Calculations on Cu2O3 (copper sesquioxide) (R-3c) with a study of an altermagnet's splitting in HSE06 (with r2SCAN's k-mesh correction) (remark: from a coarse k-mesh) yield an average altermagnetic spin splitting (HSE06) of 0.087 eV.